Simulation summary

Task: estimate the r2SCAN+D3(BJ)-ATM result for MgSc5Zn4 intermetallic in P4/mmm, No. 123.
Answer: formation energy from the elements -0.35 eV atom⁻¹

Task: estimate the HSE06 hybrid DFT result for K2HfH4F2 in Amm2, No. 38.
Answer: me* 1.70 m_0

Q: What does r2SCAN meta-GGA give for the (100) surface of NbW2Mo4 in I4mm (6.3 Å film) (remark: doubtful: the cells may differ in a second way, such as a distortion that only some of them made, so their differences needn't come from the stated change)?
A: The near-Fermi-level density of states (DOS, window half-width ≈ 0.2 eV) is 0.954 states/eV per atom.

Task: estimate the optB86b-vdW result for the (001) surface plane of Mg4CuGa intermetallic in C2/c, No. 15 (slab thickness = 9.5 Å).
Answer: near-Fermi-level density of states (DOS, window half-width ≈ 0.2 eV) 0.429 states/eV per atom

Task: estimate the r2SCAN meta-GGA result for a substitutional lutetium impurity at the yttrium site (Lu_Y) (site 2 of 2) in cubic Y2O3 in Ia-3, No. 206 (1-in-16 replacement).
Answer: computed width of the largest electronic gap close to EF 4.582 eV and computed electronic gap between occupied and empty levels 4.582 eV
Experimentally, undoped Y2O3 (Ia-3) has a band gap of 5.6 eV (approximate).

Q: What does r2SCAN meta-GGA give for the (100) surface plane of Y2VAsO8 in I-4m2, No. 119 (slab thickness = 10.6 Å)?
A: The conduction band minimum below the vacuum level is 4.20 eV.

Task: estimate the PBEsol+DMFT result for Mn8Fe3NiAs4 in P-43m.
Answer: largest persistent d-electron local moment in the paramagnet 2.884 μ_B and max. instantaneous d moment 3.166 μ_B

Task: estimate the r2SCAN meta-GGA result for a substitutional gold impurity at the silver site (Au_Ag) in ScPd9Ag2 intermetallic in P4/mmm, No. 123 (1-in-8 replacement).
Answer: near-Fermi-level density of states (DOS, window half-width ≈ 0.4 eV) 0.824 states/eV per atom

Task: estimate the DFT (PBEsol) result for a neutral Sc interstitial in ScAsTe in P4/nmm (24-atom cell, from the pure elements) (remark: doubtful).
Answer: E_form 0.30 eV

Task: estimate the DFT (PBEsol) result for a neutral Ge vacancy in SrPdRuGe2 in I-4m2 (25-atom cell, from the pure elements).
Answer: E_form 2.91 eV

Task: estimate the r2SCAN meta-GGA result for CrRu5Si4 (chromium ruthenium silicide) in P4/mmm, No. 123 (remark: not the ground state).
Answer: volume 12.6 Å³ per atom

Q: What does vdW-DF3-opt1 give for Ca3Hg2As4 (calcium mercury arsenide) in C2/m, No. 12 (remark: doubtful: it includes the strain energy of another functional's geometry)?
A: The formation energy from the elements is -0.76 eV atom⁻¹.